First-principles data

Calculations on Sc2Zr2BiAs (I4mm) with r²SCAN+SOC yield an electronic DOS in a window of about ±0.4 eV centered on the Fermi energy of 0.835 states/eV per atom.

With HISS, we obtain for Hf2Pt9Bi (P4/mmm) an electronic DOS in a window of about ±0.4 eV centered on the Fermi energy of 0.257 states/eV per atom.

With HISS, we obtain for zinc incorporated on the silicon sublattice in β-ZrSi (Cmcm) (1/12 substitution) an electronic DOS in a window of about ±0.4 eV centered on the Fermi energy of 0.255 states/eV per atom.

Calculations on Zr2Ti2CrN5 (I4mm) with r²SCAN (remark: not the ground state) yield an electronic DOS in a window of about ±0.4 eV centered on the Fermi energy of 0.364 states/eV per atom, a spin polarization near the Fermi level of 0.54 % and a highest spin moment of any atom of 2.615 μ_B.

Calculations on Ba2LiAg3In4 (P-4m2) with TM yield an electronic DOS in a window of about ±0.4 eV centered on the Fermi energy of 0.675 states/eV per atom.

Calculations on Bi substituting for Mo (site 1 of 2) in ZrTaMo2S8 (Pmm2) (1 in 4) with rVV10 yield an electronic DOS in a window of about ±0.4 eV centered on the Fermi energy of 0.520 states/eV per atom.

With r²SCAN, we obtain for Mg5Au3 (I4/mcm) an electronic DOS in a window of about ±0.4 eV centered on the Fermi energy of 0.254 states/eV per atom.

Calculations on PtZn7 (Fm-3m) with HSE12s yield an electronic DOS in a window of about ±0.4 eV centered on the Fermi energy of 0.189 states/eV per atom.

With r²SCAN+SOC, we obtain for zinc incorporated on the silver sublattice in Pt3Ag (I4/mmm) (1/8 substitution) an electronic DOS in a window of about ±0.4 eV centered on the Fermi energy of 0.947 states/eV per atom.

Calculations on a neutral cobalt vacancy (site 1 of 5) in Co7Ni5 (Pmm2) (supercell of 36 atoms) with GAM yield an electronic DOS in a window of about ±0.4 eV centered on the Fermi energy of 1.138 states/eV per atom, a spin polarization near the Fermi level of -76.97 %, a total spin moment per cell of 45.8 μ_B and a highest spin moment of any atom of 1.871 μ_B.

Calculations on Ti2CuPt2 (Fmm2) with r²SCAN yield an electronic DOS in a window of about ±0.4 eV centered on the Fermi energy of 0.845 states/eV per atom.

With vdW-DF2, we obtain for CrWMn2Rh12 (I4/mmm) an electronic DOS in a window of about ±0.4 eV centered on the Fermi energy of 1.012 states/eV per atom, a spin polarization near the Fermi level of 28.07 % and a highest spin moment of any atom of 3.111 μ_B.

Calculations on Ca4Mg2Co3Rh (C2) with HSE06 yield an electronic DOS in a window of about ±0.4 eV centered on the Fermi energy of 0.450 states/eV per atom, a spin polarization near the Fermi level of -15.77 % and a highest spin moment of any atom of 2.031 μ_B.

With PBEsol, we obtain for a neutral Ca vacancy in Sr3CaZn2 (P4/mmm) (24-atom cell) an electronic DOS in a window of about ±0.4 eV centered on the Fermi energy of 0.906 states/eV per atom.

With PBEsol, we obtain for ZnGa8Al2 (Cmmm) an electronic DOS in a window of about ±0.4 eV centered on the Fermi energy of 0.377 states/eV per atom.

Calculations on Nb2Co3Cu (R-3m) with optB86b-vdW yield an electronic DOS in a window of about ±0.4 eV centered on the Fermi energy of 1.450 states/eV per atom.

With vdW-DF3-opt2, we obtain for BaPd4Bi2 (P42/mnm) an electronic DOS in a window of about ±0.4 eV centered on the Fermi energy of 0.568 states/eV per atom.

Calculations on gallium incorporated on the zinc sublattice in YPdZn (P31m) (1/9 substitution) with vdW-DF-cx yield an electronic DOS in a window of about ±0.4 eV centered on the Fermi energy of 0.650 states/eV per atom.

Calculations on a neutral tellurium vacancy in Mg2Cd2S3Te (Cmmm) (supercell of 32 atoms) with mBEEF yield an electronic DOS in a window of about ±0.4 eV centered on the Fermi energy of 0.066 states/eV per atom.

Calculations on S substituting for Br in Cs2MoBr6 (Fm-3m) (1 in 24) with HSE06 yield an electronic DOS in a window of about ±0.4 eV centered on the Fermi energy of 0.007 states/eV per atom, a total spin moment per cell of 7 μ_B and a highest spin moment of any atom of 1.632 μ_B.

Calculations on Ag2Al (Cm) with TM yield an electronic DOS in a window of about ±0.4 eV centered on the Fermi energy of 0.278 states/eV per atom.

With r²SCAN+D3(BJ)-ATM, we obtain for ordered Sn0.5Ge0.2Si0.3 (Imm2) an electronic DOS in a window of about ±0.4 eV centered on the Fermi energy of 0.092 states/eV per atom.

Calculations on Ca substituting for Mg in Mg2In9Sn (P4/mmm) (1 in 4) with r²SCAN yield an electronic DOS in a window of about ±0.4 eV centered on the Fermi energy of 0.422 states/eV per atom.

Calculations on Ti6Al2N (Fm-3m) with r²SCAN yield an electronic DOS in a window of about ±0.4 eV centered on the Fermi energy of 1.011 states/eV per atom.